Simulation summary

BaCrO4 [I4_1/a] by B1WC → theoretical minimum direct band gap 4.122 eV [observed: BaCrO4 (Pnma): band gap = 2.6 eV]
Bi2NiRuTi2 [I-42d] by GGA-PBEsol → Debye temperature ΘD from the average sound velocity 282.3 K
GeHf2SiV2 [I4mm] by PET-OMat-S (machine-learned potential) → lowest optical phonon frequency at Γ (imaginary shown as negative) 104.1 1/cm
Al2BaGa2O7 [P6_3/m], at a pressure of 6 GPa by r²SCAN → theoretical minimum direct band gap 5.000 eV
S3Se3TiZr2 [R3] by PET-MAD-S 1.6+D3(BJ) (machine-learned potential) → average volume per atom 23 A^3/atom
AgGaSTe [Ima2], at a pressure of 4.5 GPa by LDA → theoretical band gap 0.4 eV
Br2Ca2FH [P-4m2] by r²SCAN → theoretical minimum direct band gap 4.804 eV
BaCoCu2 [R-3m] by PET-OMat-S (machine-learned potential) → VRH shear modulus G 17.68 GPa, aggregate Young's modulus Y (VRH) 47.44 GPa, C11 122.6 GPa, C12 46.33 GPa, C13 15.03 GPa, C33 75.79 GPa
Li2MgS4Si [C2] by PBEsol+D3 → average volume per atom 20 A^3/atom
Hf2O6SnSr [P4/mmm] by GGA-PBEsol (remark: doubtful) → mh* (harmonic average over directions) 1.498 m₀
Ba3CaS4 [P4/mmm] by HSEsol → theoretical band gap 2.9 eV
AlNa2NiO4 [P2/m], at a pressure of 6 GPa by MACE-MPA-0+D3(BJ) (machine-learned potential) (remark: not the ground state) → average volume per atom 9 A^3/atom